{"formula": "Cl-Si(100) surface (2×1, 1 Cl on each dimer atom)", "case": "etch step (*O)(*Si)(*SiCl)SiCl + HCl(g) → (*O)(*SiCl)SiCl2 + *SiH (HCl breaking the Si-Si back bond; O inserted in one of its back bonds), 1.18 nm² cell", "xc": "HSE06-D3(BJ)//r2SCAN+rVV10", "remark": "not checked against measurements", "adsorption energy before reaction (negative if bound) [eV]": -0.16, "reaction energy (from the separated reactants to the product) [eV]": -0.50}
{"formula": "α-quartz SiO2(0001) with 9.7 geminal silanols per nm²", "case": "etch step (*O)2Si(OH)2 + HF(g) → (*O)2SiF(OH) + H2O(g) (HF replacing OH, with a neighbouring group of the surface as the proton's relay), 1.44 nm² cell", "xc": "ωB97M-V//r2SCAN+rVV10 with a CCSD(T) cluster correction", "remark": "not checked against measurements", "adsorption energy before reaction (negative if bound) [eV]": -0.44, "reaction energy (from the separated reactants to the separated products) [eV]": -0.10, "reaction energy (from the separated reactants to the adsorbed products, before desorption) [eV]": -0.45, "desorption energy of the gaseous product [eV]": 0.35}
{"formula": "Si0.5Ge0.5(100)-(2×1), with one H on each dimer atom", "case": "etch step (*Ge)(*GeH)(*Si)SiH + H2O(g) → (*Ge)(*GeH)(*Si)Si(OH) + H2(g) (H2O replacing H), at a site where one Si atom starts bonded to H at 1.49, Si at 2.36, Ge at 2.40, Ge at 2.45 Å, 1.22 nm² cell", "xc": "ωB97M-V//r2SCAN+rVV10", "remark": "not checked against measurements; one random arrangement of the alloy", "adsorption energy before reaction (negative if bound) [eV]": -0.26, "reaction energy (from the separated reactants to the separated products) [eV]": -0.55, "reaction energy (from the separated reactants to the adsorbed products, before desorption) [eV]": -0.65, "desorption energy of the gaseous product [eV]": 0.10}